Calculated properties

At the rev-vdW-DF2//r2SCAN+rVV10 level, the removal of one surface atom as PdF2(g) on initially bare Pd(111), after adsorbing 7.6 F per nm² (0.79 nm² cell) (remark: not checked against measurements; a rebuilt layer, which a real surface needn't reach; an upper bound; its electronic state is in doubt; r2SCAN+rVV10's magnetism here may be an artefact) shows an E_removal (easiest site found, any ligands from the surface) of 3.38 eV.

At the HSE06//r2SCAN+rVV10 level, the removal of one surface atom as SiF4(g) on Br-terminated Si(100)-(2×1), one Br per dimer atom, after substituting F for 5.1 Br per nm² (in-plane supercell area: 1.18 nm2) (remark: not checked against measurements; an upper bound) shows an E_removal (easiest site found, any ligands from the surface) of 4.44 eV.

At the r2SCAN+rVV10 level, the removal of one surface atom as GeCl(g) on Ge(110), with one H on each top Ge atom, after adsorbing 0.7 HCl per nm² (1.36 nm² cell) (remark: not checked against measurements; a rebuilt layer, which a real surface needn't reach; an upper bound) shows an E_removal (easiest site found, any ligands from the surface) of 4.68 eV.

According to RPBE//r2SCAN+rVV10, the removal of one surface atom as GeH4(g) on initially bare Si0.5Ge0.5(100), with buckled dimers (p(2×2)), after adsorbing 3.3 H per nm² (1.23 nm² cell) (remark: not checked against measurements; an upper bound; one random arrangement of the alloy) has an E_removal (easiest site found, any ligands from the surface) of 3.70 eV.

According to rev-vdW-DF2//r2SCAN+rVV10, the removal of one surface atom as SiO(g) on CoSi2(111) (Si/Co/Si trilayer termination) + 24.6 O/nm² (adsorbed on the bare surface) (in-plane supercell area: 1.10 nm2) (remark: not checked against measurements; a rebuilt layer, which a real surface needn't reach; an upper bound; the slab may be too thin) has an E_removal (easiest site found, any ligands from the surface) of 4.91 eV.

At the rev-vdW-DF2//r2SCAN+rVV10 level, the removal of one surface atom as H2O(g) on hydroxylated monoclinic ZrO2(001), with 7.5 bridging OH per nm², after adsorbing 1.9 HF per nm² (1.07 nm² cell) (remark: not checked against measurements; an upper bound) shows an E_removal (easiest site found, any ligands from the surface) of 1.09 eV.

According to RPBE//r2SCAN+rVV10, the removal of one surface atom as ZnF2(g) on InGaZnO4 (amorphous, initially bare) after HF adsorption to a surface coverage of 3.4 per square nanometer (in-plane supercell area: 1.16 nm2) (remark: not checked against measurements; a rebuilt layer, which a real surface needn't reach; an upper bound; one patch of a glass that a learned potential made) has an E_removal (easiest site found, any ligands from the surface) of 2.84 eV.

At the RPBE//r2SCAN+rVV10 level, the removal of one surface atom as GaCl(g) on initially bare GaAs(110), after adsorbing 4.4 HCl per nm² (1.35 nm² cell) (remark: not checked against measurements; an upper bound) shows an E_removal (easiest site found, any ligands from the surface) of 1.99 eV.

According to rev-vdW-DF2//r2SCAN+rVV10, the removal of one surface atom as H2O(g) on HF/α-Al2O3(1-102) adsorption system (1.6 molecules nm⁻², initially clean surface) (in-plane supercell area: 1.22 nm2) (remark: not checked against measurements; an upper bound) has an E_removal (easiest site found, any ligands from the surface) of 2.36 eV.

At the r2SCAN+rVV10 level, the removal of one surface atom as IrF(g) on Ir(111), with a quarter layer of O in fcc hollows (2×2), after adsorbing 3.9 F per nm² (1.02 nm² cell) (remark: not checked against measurements; an upper bound) shows an E_removal (easiest site found, any ligands from the surface) of 7.98 eV.

At the rev-vdW-DF2//r2SCAN+rVV10 level, the removal of one surface atom as CF4(g) on (11-20) face of 4H-SiC, initially bare, after uptake of 22.4 F per square nanometre (in-plane supercell area: 1.07 nm2) (remark: not checked against measurements; a rebuilt layer, which a real surface needn't reach; an upper bound) shows an E_removal (easiest site found, any ligands from the surface) of 8.02 eV.

According to RPBE//r2SCAN+rVV10, the removal of one surface atom as RhBr3(g) on initially bare Rh(111), after adsorbing 8.0 Br per nm² (0.75 nm² cell) (remark: not checked against measurements; an upper bound; r2SCAN+rVV10's magnetism here may be an artefact) has an E_removal (easiest site found, any ligands from the surface) of 2.20 eV.